Computed values

Formula  Space group  System  expt.  Functional  Result
orthorhombic Bi₂PbS₄  #62  wavelength: 193  -  HSE06 with independent particles  optical absorption coefficient at 193 nm (HSE06 bands) 146.20 per μm; electronic contribution to the relative permittivity from HSE06 bands at the independent-particle level 10.77
MnNiAl4  I41/amd  -  -  r2SCAN  enthalpy of formation -0.30 eV per atom
zinc-blende AlP  F-43m  -  linear thermal expansion coefficient = 4.5 10⁻⁶/K (300 K)  r²SCAN, quasi-harmonic to first order  direction-averaged linear expansion coefficient α_L(300 K) computed with the r2SCAN functional 3.5 ppm/K; average linear thermal expansion coefficient from 300 to 1000 K calculated with r2SCAN 4.5 ppm/K; r2SCAN-calculated mean Grüneisen constant at 300 K 0.56; r2SCAN thermal pressure coefficient at 300 K 0.93 MPa/K
tetragonal Ag₄Mg₈Ca  #139  -  -  r2SCAN  density 4.05 g/cm3; E_compound − E_competing phases 11 meV per atom; crystal binding energy relative to isolated atoms 2.26 eV per atom; N(E_F) 0.42 per eV per atom